Calculated properties

[G0W0 from r²SCAN] orthorhombic Hf₂Pb₂BaS₇ (#36), start: r²SCAN: least direct gap by G0W0 from r2SCAN = 2.21 eV, excess of the least direct gap over the band gap by G0W0 from r2SCAN = 0.00 eV